DFT results

[r2SCAN] hexagonal HfB2 in P6/mmm, hexagonal, structure type AlB2, shear plane (0001), shear direction [1-100], other σij = 0: separation of the hafnium–boron neighbours most extended by the load when sheared to 17.5% strain = 2.785 Å, separation of the hafnium–boron neighbours most extended by the load when sheared to 21% strain = 2.848 Å